First-principles data

Within r²SCAN, Ag8Te2S in C2/m is found to have an interband ε2 (0.5 eV) of 20, an interband ε2 (0.75 eV) of 17, an interband ε2 (1 eV) of 13, an interband ε2 (1.25 eV) of 9.6, an interband ε2 (1.5 eV) of 9.1 and an interband ε2 (2 eV) of 7.8.
Within r2SCAN+rVV10, InCl in Cmcm, no. 63 is found to have a hole mass (along c) of 0.21 m_e, a hole mass (along a) of 0.34 m_e and a hole mass (along b) of 1.8 m_e.
Within r²SCAN, Pd4PtBi in C2/m, no. 12 (remark: metallic, and in good metals electrons carry most of the heat) is found to have a bulk over shear modulus of 4.77, a longitudinal sound speed of 3.90 km/s, a transverse sound speed of 1.58 km/s, a mean sound speed of 1.79 km/s, a Debye temperature of 209 K and a minimum lattice thermal conductivity of 0.61 W/(m K).
Within HSE, Cs4GaCl5 in I4, no. 79 is found to have a calculated least direct gap of 4.84 eV and a calculated band gap with spin-orbit coupling of 4.79 eV.
Ba2Cu2FeO6 in C2/m, no. 12 was studied in r2SCAN+U, where its magnetic moment equals 0.18 μB/atom.
TlUF6 in Fm-3m, no. 225 was studied in r2SCAN+U, where its energy above hull equals 13 meV/atom and its density equals 4.02 g/cm³.
Within r2SCAN+U, CoTe2O5 in Pbcn, no. 60 is found to have a mean Bader basin volume (Co) of 9.6 Å³, a mean Bader basin volume (Te) of 17.3 Å³ and a mean Bader basin volume (O) of 14.7 Å³.
Within r²SCAN, YZnAl in P63/mmc, no. 194 is found to have a width of hyperbolic range of 0.00 eV and a mean interband ε2 from 800 to 2500 nm of 20.